We ran PBEsol on a neutral Ge antisite on the Sb site in Au$_2$GeSb (R$\bar{3}$m, #166) (28-atom simulation cell) and found that its density of states within about 0.4 eV of the Fermi level is 0.454 states/eV per atom.

When GaHf$_6$P$_2$ (P$\bar{6}$2m, #189) is calculated with PBEsol, the bulk modulus is 150 GPa.

We ran PBEsol on the neutral I self-interstitial in FeRbO$_6$I (P312, #149) (27-site supercell, all Δμ = 0 relative to the elemental phases) (remark: doubtful) and found that its formation energy is 2.3 eV.

We ran PBEsol on Sc$_3$LaO$_6$ (R3, #146) and found that its shear modulus (Hill average) is 71.22 GPa, its Young's modulus (Hill average) is 185.9 GPa, its highest zone-centre vibration of the computed cell is 658.9 cm⁻¹, its energy of mixing from La2O3 and Sc2O3 in the R-3c structure is -2.466 meV/atom, its Poisson's ratio (Hill average) is 0.305 and its longitudinal speed of sound in a polycrystal is 7.189 km/s.

We ran r²SCAN+D3(BJ) on Ta substituting for Ti in orthorhombic CaTiO3 (Pnma) (1 in 8) (remark: doubtful) and found that its net spin moment of the cell is 0.413 μB and its largest spin moment on one atom is 0.063 μB.

We ran HSE06 on an AgCeSi$_2$(0 0 1) slab (Cmcm, #63) (thickness t = 6.2 Å) (remark: doubtful) and found that its work function is 3.9 eV.

We ran r²SCAN+SOC on a Zn$_6$La$_2$Ge$_3$(10$\bar{1}$0) slab (P$\bar{6}$2m, #189) (thickness t = 19.7 Å) and found that its density of states within about 0.2 eV of the Fermi level is 0.239 states/eV per atom.

When an In$_5$Rh$_6$La(0 1 0) slab (Cmmm, #65) (thickness t = 13.6 Å) is calculated with r²SCAN, the work function is 4.6 eV.

When Sr substituting for Ba (5-fold site) in Ba5Al5Si (P-6m2) (1 in 15) is calculated with HSE06, the density of states within about 0.4 eV of the Fermi level is 0.342 states/eV per atom.

When Zn$_6$AuAgIr (Cm, #8) is calculated with SOGGA (remark: doubtful: it includes the strain energy of another functional's geometry), the formation energy is -0.2 eV/atom.

We ran r²SCAN on Nb$_2$YB$_6$ (P6/mmm, #191) and found that its formation energy is -0.7 eV/atom.

We ran DD-r²SCANH on Ir substituting for Be in BeTe (F-43m) (1 in 27) and found that its calculated gap between filled and empty levels is 1.213 eV, its net spin moment of the cell is 3 μB and its largest spin moment on one atom is 1.445 μB.